CdZn3STe3 [Amm2] was studied in PBEsol (remark: doubtful), where its mean electronic relative permittivity equals 8.526 and its long-wavelength refractive index (mean over directions) equals 2.920.
Within PBEsol, Cs2CdSnBr6 [Fm-3m] is found to have a mean electronic relative permittivity of 5.006, a long-wavelength refractive index (mean over directions) of 2.237 and a birefringence (extraordinary less ordinary index) of 0.000.
Within PBEsol, BaSrV2O7 [C2] is found to have a mean electronic relative permittivity of 3.544 and a long-wavelength refractive index (mean over directions) of 1.883.
MgO [P42/mnm] was studied in LDA, where its mean electronic relative permittivity equals 2.907, its long-wavelength refractive index (mean over directions) equals 1.705 and its birefringence (extraordinary less ordinary index) equals -0.017. In the lab, MgO (Fm-3m) shows an electronic permittivity of 3 (square of refractive index) and a refractive index of 1.736 (visible spectrum).
KTlCu4Nb2S8 [Pm] (-1% biaxial strain in the (100) plane) was studied in r²SCAN, where its mean electronic relative permittivity equals 5.801 and its long-wavelength refractive index (mean over directions) equals 2.408.
ZnCdGa4O8 [C2/m] was studied in PBEsol (remark: doubtful), where its mean electronic relative permittivity equals 4.710 and its long-wavelength refractive index (mean over directions) equals 2.170.
Within PBEsol, Cs2TeS2 [Cmc2_1] (remark: doubtful) is found to have a mean electronic relative permittivity of 6.108 and a long-wavelength refractive index (mean over directions) of 2.471.
CsKPb2O3 [C2] was studied in PBEsol, where its mean electronic relative permittivity equals 4.902 and its long-wavelength refractive index (mean over directions) equals 2.214.